DFT results

When an In atom (bonded to 4 O at 2.01 to 2.10 Å) in amorphous phase of In-Ga-Zn-O with 1:1:4 cation stoichiometry (sample 1, generated by quenching, no defect introduced) is calculated with r²SCAN (remark: such values missed their lab check, which had only other elements; a learned potential made the glass), the indium-115 quadrupolar coupling C_Q is -143 MHz and the quadrupolar asymmetry parameter η_Q is 0.70. We ran r²SCAN on an In atom (with a share of the trapped electrons; neighbours O at 2.15, 2.19, 2.20, 2.20 and 2.50 Å; nearest metal In at 2.78 Å; 3.6 Å from the defect) at interstitial H (charge -1; as a hydroxyl; nearest metals Ga at 2.5 Å, In at 2.7 Å, Ga at 2.8 Å, In at 3.1 Å and Ga at 3.3 Å) in amorphous In-Ga oxide (In:Ga = 1:1) (remark: such values missed their lab check, which had only other elements; a learned potential made the glass; it may ionize in a larger cell; metals trap two of the electrons, and in HSE06 such forms are almost never as stable as charge +1; includes a lasting rearrangement of the glass) and found that its indium-115 quadrupolar coupling C_Q is 221 MHz and its quadrupolar asymmetry parameter η_Q is 0.74. When an In atom (bonded to 5 O; 3.87 Å from the defect) at an O vacancy (charge 0; the missing O was bonded to 3 In; nearest metals In at 1.8 Å, In at 1.8 Å, In at 2.1 Å, Ga at 3.6 Å and Zn at 3.7 Å) in amorphous phase of In-Ga-Zn-O with 3:1:2 cation stoichiometry is calculated with HSE06 on r²SCAN geometries (remark: such values missed their lab check, which had only other elements; a learned potential made the glass), the indium-115 quadrupolar coupling C_Q is 252 MHz. We ran r²SCAN with semicore states on an In atom (bonded to 6 O at 2.05 to 2.32 Å) in amorphous phase of In-Ga-Zn-O with 2:1:1 cation stoichiometry (sample 4, generated by quenching, no defect introduced) (remark: such values missed their lab check, which had only other elements; a learned potential made the glass) and found that its indium-115 quadrupolar coupling C_Q is 214 MHz. When an In atom (bonded to 5 O at 2.05 to 2.36 Å) in amorphous phase of In-Ga-Zn-O with 2:3:1 cation stoichiometry (sample 1, generated by quenching, no defect introduced) is calculated with r²SCAN with semicore states (remark: such values missed their lab check, which had only other elements; a learned potential made the glass), the indium-115 quadrupolar coupling C_Q is -280 MHz. When an In atom (bonded to 6 O; 3.80 Å from the defect) at an O vacancy holding one H (charge -1; as H on metal; the missing O was bonded to 1 In, 1 Ga and 1 Zn; nearest metals In at 1.7 Å, In at 2.0 Å, In at 2.3 Å, Zn at 2.3 Å and Zn at 3.7 Å) in amorphous phase of In-Ga-Zn-O with 5:1:6 cation stoichiometry is calculated with LAK on r²SCAN geometries (remark: such values missed their lab check, which had only other elements; a learned potential made the glass; the structure isn't a minimum in HSE06; metals trap two of the electrons, and in HSE06 such forms are almost never as stable as charge +1; the sign means little, as η is near 1), the indium-115 quadrupolar coupling C_Q is 116 MHz. We ran r²SCAN on an In atom (bonded to 6 O and 1 H; to 6 O without the defect; 2.29 Å from the defect) at interstitial H (charge -1; as H on metal; nearest metals Ga at 1.7 Å, In at 2.3 Å, Ga at 2.5 Å, In at 2.8 Å and In at 3.1 Å) in amorphous In-Ga oxide (In:Ga = 1:5) (remark: such values missed their lab check, which had only other elements; a learned potential made the glass; usually not the lowest form at this charge) and found that its indium-115 quadrupolar coupling C_Q is 186 MHz and its quadrupolar asymmetry parameter η_Q is 0.72. We ran HSE06 on r²SCAN geometries on an In atom (bonded to 6 O; 3.57 Å from the defect) at interstitial H (charge -1; as H on metal; nearest metals Ga at 1.6 Å, Ga at 2.1 Å, Ga at 3.1 Å, In at 3.2 Å and In at 3.2 Å) in amorphous phase of In-Ga-Zn-O with 3:1:1 cation stoichiometry (remark: such values missed their lab check, which had only other elements; a learned potential made the glass; usually not the lowest form at this charge) and found that its indium-115 quadrupolar coupling C_Q is -242 MHz.